{"formula": "tetragonal Al3NAs2", "sg": "I-4m2, tetragonal", "case": "+1.5% biaxial strain in the (001) plane", "xc": "GLLB-SC", "theoretical band gap [eV]": 1.45}
{"formula": "rhombohedral GeSnO3", "sg": "R-3, rhombohedral", "xc": "DFT-PBEsol", "theoretical band gap [eV]": 2.68}
{"formula": "Sr2LuWO6", "sg": "C2/m", "case": "+2.25% shear strain between [100] and [010]", "xc": "HSE12", "theoretical band gap [eV]": 0.00}
{"formula": "tetragonal TiNi2P2", "sg": "I4/mmm, tetragonal", "case": "on the lattice of ScNi2P2", "xc": "hybrid DFT (HSE06)", "theoretical band gap [eV]": 0.00}
{"formula": "Al3GaSb4", "sg": "P-43m", "xc": "DFT (r2SCAN)", "theoretical band gap [eV]": 0.76}
{"formula": "rhombohedral Na2LiAg3C6", "sg": "R32, rhombohedral", "case": "+2.25% uniaxial strain along [11-20]", "xc": "DD-RSH-CAM", "theoretical band gap [eV]": 4.36}
{"formula": "Nb3VO10", "sg": "Pm", "xc": "r2SCAN0", "theoretical band gap [eV]": 4.11}
{"formula": "tetragonal ordered Hf0.5Zr1.5Pd", "sg": "P4mm, tetragonal", "case": "at 4 GPa", "xc": "hybrid DFT (HSE06)", "theoretical band gap [eV]": 0.00}
{"formula": "cubic NiInGe", "sg": "F-43m, cubic", "xc": "optB88-vdW", "theoretical band gap [eV]": 0.00}
{"formula": "cubic Ba2TiSnO6", "sg": "Fm-3m, cubic", "xc": "TPSS", "theoretical band gap [eV]": 2.97}
{"formula": "hexagonal Ta3TiV2N6", "sg": "P-6, hexagonal", "xc": "DFT (r2SCAN)", "theoretical band gap [eV]": 0.00}
{"formula": "tetragonal LiMgLaPd2", "sg": "I-4m2, tetragonal", "xc": "LDA (VWN)", "theoretical band gap [eV]": 0.00}